Simulation summary

- InGaZnO4 (amorphous, low density, 5.53 g/cm³), Zn atom (bonded to 3 O and 1 H; to 4 O without the defect; 1.76 Å from the defect) at an O vacancy holding two H (charge 0; as two H on metals; the missing O was bonded to 1 In and 2 Ga; nearest metals Ga at 1.6 Å, In at 2.2 Å, Ga at 2.5 Å, Zn at 2.9 Å and Ga at 3.6 Å): HSE06 on r²SCAN geometries (remark: such values missed their lab check; a learned potential made the glass; the sign means little, as η is near 1) ⁶⁷Zn NQCC (C_Q) -13.1 MHz
- amorphous mixed oxide of indium, gallium and zinc in the atomic proportions 2:1:1, Zn atom (bonded to 5 O; to 4 O without the defect; 3.11 Å from the defect) at an O vacancy (charge +2; the missing O was bonded to 1 In, 2 Ga and 1 Zn; nearest metals Ga at 2.1 Å, Ga at 2.2 Å, In at 2.7 Å, Ga at 3.0 Å and Zn at 3.1 Å): LAK on r²SCAN geometries (remark: such values missed their lab check; a learned potential made the glass; includes a lasting rearrangement of the glass) ⁶⁷Zn NQCC (C_Q) -37.7 MHz
- amorphous mixed oxide of indium, gallium and zinc in the atomic proportions 1:1:4, Zn atom (bonded to 4 O; 3.34 Å from the defect) at an O vacancy (charge 0; the missing O was bonded to 4 Zn; nearest metals Zn at 1.5 Å, Zn at 1.8 Å, Zn at 1.9 Å, Zn at 3.2 Å and Zn at 3.3 Å): r²SCAN (remark: such values missed their lab check; a learned potential made the glass) ⁶⁷Zn NQCC (C_Q) -34.3 MHz, asymmetry parameter of the nuclear quadrupole interaction 0.77
- amorphous ternary oxide containing indium and zinc in a mole ratio of 1 to 5, Zn atom (with a share of the trapped electrons; neighbours O at 1.93, 2.01 and 2.13 Å; nearest metal Zn at 2.66 Å; 1.6 Å from the defect) at an O vacancy (charge 0; the missing O was bonded to 1 In and 3 Zn; nearest metals Zn at 1.6 Å, Zn at 1.7 Å, In at 2.2 Å, Zn at 2.6 Å and Zn at 3.1 Å): LAK on r²SCAN geometries (remark: such values missed their lab check; a learned potential made the glass) ⁶⁷Zn NQCC (C_Q) -17.3 MHz, asymmetry parameter of the nuclear quadrupole interaction 0.68